compound	space group	case	functional	remark	result
GaP	-	F_P defect, charge state 0, off-center F resembling a vacancy-interstitial pair, defect density 1e20 cm⁻³	HSE06 (partly with r2SCAN force constants) + T-matrix and Boltzmann transport	the same calculation in r2SCAN missed its lab check	300 K lattice thermal conductivity with phonon MFPs boundary-limited to 20 nm 5.62 W m-1 K-1; 300 K lattice thermal conductivity with phonon MFPs boundary-limited to 100 nm 10.3 W m-1 K-1; 300 K lattice thermal conductivity with phonon MFPs boundary-limited to 1000 nm 18.1 W m-1 K-1
one Ar atom on free-standing monolayer 1H-MoS2 with O in place of one S of the upper face	-	-	r2SCAN+rVV10	r2SCAN+rVV10 missed its lab check on the few such cases measured	adsorption energy (in its physisorption well on the upper side, negative if bound) -0.144 eV
gaseous propionic acid (EtCOOH)	-	C atom (bonded to 3 H and C), isolated gas-phase molecule	HSE06 ΔSCF on r2SCAN+rVV10 geometries	-	vacuum-referenced C 1s core-level binding energy calibrated against one experimental peak 290.96 eV; C 1s chemical shift referenced to the carbon atom bonded to 4 H in the free CH₄ molecule 0.11 eV
ferroelectric Pca2_1 Hf₀.₅Zr₀.₅O₂(001) film sandwiched between Ti-terminated TiN(111) electrodes under short-circuit conditions	-	ordered alloy slab spanning 8 cation planes, NaCl-structure TiN constrained to the film's in-plane lattice, one domain, abrupt interfaces, 1/2 extra nitrogen per outermost cation at the top interface, P referenced to cubic fluorite and pointing at that interface	LDA on r2SCAN+rVV10 geometries	not checked against measurements; a band edge is near the Fermi level in r2SCAN+rVV10, so carriers may spill into the film	out-of-plane electric field E_film (negative if opposed to the polarization P) -2.1 MV/cm
(331) twin boundary in C54 TiSi₂	-	with a the shortest axis and c the longest	GGA-PBEsol	not checked against measurements	excess energy of the grain boundary per unit area 0.970 J/m2
a-SiO₂ with an OH site density of 4.1 sites/nm²	-	dimethylbis(methylcyclopentadienyl)hafnium adsorbed on a full inhibitor layer of (dimethylamino)trimethylsilane (bound by SiMe3(NMe2) + H* → SiC3H9* + C2H7N; 2.8 per nm²), less one molecule per cell,, 1.45 nm² periodic slab model	ωB97M-V//r2SCAN+rVV10	not checked against measurements; one patch of a glass that a learned potential made; the slab has a lower form	E_ads of the molecule (negative = bound) -0.94 eV
oxidation of the Ga–P bond in Ga(OH)₂(H₂O)-PH₂ (a cluster model of GaP) by aqueous H₂O₂ in the presence of H₃O⁺	-	extra explicit H2O: 3, etchant: 1 M and preassociated, oxidation: multistep	ωB97M-V/SMD//B3LYP-D4	this method missed its lab check; probably too high, as this functional overestimates saddles with a long O-O bond; includes the metal's uptake of water; the metal may hold too few waters	Gibbs energy of the first transition state relative to the separated reactants (P-O forms, O-O breaks and 2 H transfers, 25 °C) 76.1 kJ/mol
ZnInGaO4	R3m	Li on Ga's site, ordered model, charge -2, no free-carrier scattering, averaged over directions	HSE06 (partly with r2SCAN force constants) + T-matrix and Boltzmann transport	the same calculation in r2SCAN missed its lab check on dopants that give free carriers; the defect's scattering is probably a little low; the real, disordered material conducts heat much less well	critical defect density n_c for a 10% loss of lattice thermal conductivity (LTC) at 300 K 5.7e+19 per cm³
amorphous Si₃N₄ film surface with NH₂ and NH site densities of 4.3 and 4.3 nm⁻², respectively	-	reaction N-H* + WOCl4 → N-WOCl3* + HCl, 1.16 nm² supercell, gas pressure 10 Pa	transition-state theory on HSE06-D3(BJ)//r2SCAN+rVV10	r2SCAN+rVV10 missed its lab check on sticking probabilities; includes a surface proton's move; its edge-sharing tetrahedra may be unusually reactive; one patch of a glass that a learned potential made; the saddle may be that of another motion; the slab has a lower form	log10 of the net turnover frequency in s⁻¹ at 150 °C, neglecting competing reactions -0.1; log10 of the net turnover frequency in s⁻¹ at 250 °C, neglecting competing reactions 2.9; log10 of the net turnover frequency in s⁻¹ at 350 °C, neglecting competing reactions 4.0; log10 of the net turnover frequency in s⁻¹ at 450 °C, neglecting competing reactions 4.0
clean NiSi(010) (Pnma setting, b the shortest axis)	-	surface Ni atom (bonded to 5 Si, and to Ga of the adsorbate; 0.1 Å below the adsorbate-free surface's top heavy atom) beside intact adsorbed GaEt3, adsorbate coverage of 0.89 per nm²	RPBE ΔSCF on r2SCAN+rVV10 geometries	its lab check passed, but had no case like this; the thin slab distorts; the surface is metastable, as it has a lower form; partly dissociated, with a bond stretched by over 18%; its calibration, in a metal, may not carry over; at best metastable, as a reacted form is lower	E_B(Ni 2p3/2) (E_F = 0, calibrated to one experimental line) 853.12 eV
a-InGaZnO (In:Ga:Zn = 2:1:1)	-	In atom (bonded to 5 O at 2.05 to 2.29 Å), quenched sample no. 6, free of defects	r²SCAN	such values missed their lab check, which had only other elements; a learned potential made the glass; the sign means little, as η is near 1	¹¹⁵In quadrupolar coupling constant C_Q 229 MHz; asymmetry parameter η of the electric field gradient tensor 0.91
amorphous Al2O3 between TiN(001) electrodes with 5.2 more O per nm²	-	O atom (bonded to 3 Al at 1.76 to 2.13 Å; 3.8 Å into the amorphous Al2O3 from the electrode's outer plane) in a stack	r2SCAN ΔSCF	atoms' shifts narrowly missed their lab check; one small model of the interface; the stack has a lower, rebuilt form; the shift's zero is unsure by a few tenths of an eV	ΔBE(O 1s) vs. the mean in amorphous Al₂O₃ at 3–5.5 Å from the metal -0.21 eV
gaseous AlMe2(CH2tBu)	-	name: dimethyl(neopentyl)aluminium	PBE0-D3(BJ)//ωB97X-D3(BJ)	not checked against measurements; the ion is at best metastable	EA_ad 0.08 eV; vertical detachment energy (VDE) of the anion 0.84 eV
gas-phase reaction B(NEt2)3 → B(NHEt)(NEt2)2 + C2H4	-	-	PBE0-D3(BJ)	not checked against measurements	reaction enthalpy at 298 K 84.5 kJ/mol; ΔrS(298 K, 1 bar) 185 J/(mol K)
isolated Cl⁰–Rh⁰ atom pair	-	unrestricted formalism, lowest electronic state obtained	scalar-relativistic r2SCAN	-	⟨S²⟩(R = 0.25 Å) 2.02; ⟨S²⟩(R = 0.3 Å) 6.02; ⟨S²⟩(R = 0.35 Å) 2.20; ⟨S²⟩(R = 0.4 Å) 0.00; ⟨S²⟩(R = 0.45 Å) 0.00; ⟨S²⟩(R = 0.5 Å) 0.00
reactant complex of the gas-phase abstraction CuCl + CH3 → Cu + CH3Cl	-	spin-1/2 state	ωB97M-V//ωB97X-D3(BJ)	not checked against measurements	H_rel (298 K, separated reactants as zero) -111.8 kJ/mol